| crystal | system | functional | remark | result |
|---|---|---|---|---|
| interstitial H near the interface of pseudomorphic Ge on Si(001) | 6.8 Å into the Si from interface 1, bonded to 2 Si at charge +1, bonded to 1 Si at charge -1 | HISS | one site in one model; a metastable level in HSE06; the same calculation in HSE06 missed its lab check | transition level above valence band of Ge (+1/0) 0.17 eV |
| interstitial H atom near the interface of a GeO2 layer on Ge(111) | 2.9 Å into Ge from interface 1, 1 Ge bonds at q = +1, 1 Ge bonds at q = -1 | DFT-HSE06 | one site in one model; this method missed its lab check | transition level above valence band of Ge (0/-1) 0.33 eV; transition level below conduction band of Ge (0/-1) 0.34 eV; transition level above valence band of amorphous GeO2 (0/-1) 3.61 eV; transition level below conduction band of amorphous GeO2 (0/-1) 1.58 eV |
| oxygen vacancy near the interface of germanium (001) with SiO2 | within a-SiO2, 2.8 Å beyond interface 2, first shell of 2 Si | TASK | one site in one model; one charge is only metastable; not converged with the cell's size; the same calculation in HSE06 missed its lab check | transition level above valence band of Ge (+2/+1) -0.51 eV; transition level above valence band of Ge (+2/0) -1.21 eV |
| an O vacancy with added 2 H near the interface of Al2O3 on Ge(001) | 0.4 Å into the amorphous Al2O3 from interface 1, the upper (001) face of Ge against Al2O3 | DFT-r2SCAN | one site in one model; one charge is only metastable; the passivant doesn't stay bonded at the defect; includes a wider rearrangement of the stack; its rebonding leaves an atom further out short of a bond; the same calculation in HSE06 missed its lab check | transition level above valence band of Ge (+2/0) -0.17 eV |
| an O vacancy near the interface of HfO2 on Ge(001) | 1.2 Å into the amorphous HfO2 from interface 1, the upper (001) face of Ge against HfO2, at a site bonded to 1 Ge + 1 Hf | DFT-r2SCAN | one site in one model; one charge is only metastable; includes a wider rearrangement of the stack; the defect moves or rebonds away from this site; not converged with the cell's size; a lower structure may be missing; the same calculation in HSE06 missed its lab check | transition level above valence band of Ge (+2/+1) 2.86 eV; transition level above valence band of Ge (+2/0) 1.34 eV |